Computed values

1. neptunium disilicide (NpSi2) (C2/c, monoclinic), (010) biaxial strain, ε = +3%: N12 density of states within about 0.4 eV of the Fermi level 1.683 states/eV per atom, largest spin moment on one atom 3.543 μB
2. Rb2PtBrCl2I (Amm2, orthorhombic): WC (remark: doubtful: it includes the strain energy of another functional's geometry) formation energy -1.27 eV/atom
3. MgCd5S3Te3 (P3m1, trigonal): GGA-PBEsol bulk modulus 47 GPa
4. Zr6IrBiSb (P-62c): OFR2 (remark: doubtful: it includes the strain energy of another functional's geometry) energy relative to the P-6 order 3.396 meV/atom
5. CuMnZrS4 (Imma, orthorhombic): r2SCAN meta-GGA magnetic moment 0.57 μB/atom
6. Mo5Al2C2N (R-3m, rhombohedral), with the lattice vectors of Ti5Al2C2N: OFR2 density of states within about 0.2 eV of the Fermi level 0.780 states/eV per atom
7. Au2Cu3NiSn2 (Amm2): HSE06 hybrid DFT volume 15.7 Å³/atom
8. Cu3AuIn5Sn3 (Cm, monoclinic): HSE06 hybrid DFT volume 22.3 Å³/atom
9. Fe2B3 (Cmcm): SCAN+rVV10 density of states within about 0.2 eV of the Fermi level 0.417 states/eV per atom, spin polarisation near the Fermi level -8.78 %, largest spin moment on one atom 2.237 μB
10. CdZn2Bi2 (P-3m1, trigonal): PET-OMAD-S (machine-learned potential) bulk modulus 48 GPa
11. SrCaAs4 (C2/m, monoclinic): PET-MAD-S 1.6 (machine-learned potential) volume 24.9 Å³/atom
12. LaAlH6 (R-3m, rhombohedral): PET-OMat-S (machine-learned potential) shear modulus (Hill average) 26.72 GPa, Young's modulus (Hill average) 70.83 GPa, elastic constant C11 156.7 GPa, elastic constant C12 36.68 GPa, elastic constant C13 33.59 GPa, elastic constant C33 100.8 GPa